Calculated properties

crystal & case & method & remark & energy difference between substitutional Cu and the most stable state of Cu there [eV] & substitutional copper–ruthenium vacancy pair energy relative to the most stable copper state there [eV] \\
\hline
Cu diffusion along the coincidence interface of Ru(0001) with Si-terminated 3C-SiC(111) & matched at 4:3 surface cells, rotated by 30°, SiC strained by 1.4% and 1.4% & PBEsol & the same calculation in r2SCAN missed its lab check; an idealized interface & 0.00 & 1.90 \\